First-principles data

Mg2ZrTiO6 (#146) by AM05 → formation enthalpy -3.0 eV/atom
SrAu3Si2 (#2), Sn atom occupying a Si lattice site (6-fold site), 1 in 8 by OFR2 (remark: doubtful: it includes the strain energy of another functional's geometry) → substitution energy -0.2 eV
Sc4AgAl3 (#47), neutral Al antisite on the Sc site (next to 4 Ag and 4 Al), 32-atom cell, from the pure elements by rMS-RPBEl (remark: doubtful: it includes the strain energy of another functional's geometry) → defect formation enthalpy ΔHf 0.5 eV
Ni2In3Bi (Fmm2) by r²SCAN → a 5.501 Å, cell parameter along the b axis 9.101 Å, unit-cell parameter c 9.224 Å, ρ 9.649 g/cc, nearest-neighbor distance averaged over all atoms 2.745 Å, mean separation ⟨d⟩ between bismuth and its 15 closest neighbors 3.214 Å